DFT results

With PBEsol, we obtain for the (110) surface plane of V₃Mn₂Co intermetallic (P4/mmm) (4.0 Å slab) a surface energy of 2.9 J/m².
Calculations on Hf3ZrS8 (R-3m) with TPSSh (remark: doubtful: it includes the strain energy of another functional's geometry) yield an energy of mixing from HfS2 and ZrS2 in the R-3m structure of 0.591 meV/atom.